Mn$_2$Fe$_2$PdNi$_5$ (#47)
functional: BEEF-vdW
remark: doubtful: the cell and its end members may not have kept one structure
excess enthalpy over a mechanical mixture of Pmmm Fe$_4$PdNi$_5$ and Pmmm Mn$_4$PdNi$_5$: 16.67 meV per atom